First-principles data

Q: What does DFT-PBEsol give for the Ir2Si-terminated MnP-type IrSi(101) / 7.3 O atoms per nm² / Ir2Si-terminated MnP-type IrSi(101) junction (from bottom to top, no twist between close-packed directions, aligned leads) (remark: the same calculation in r2SCAN missed its lab check; an idealized interface; a lower structure may exist)?
A: The work of separation along the weakest cleavage plane is 3.18 J/m2.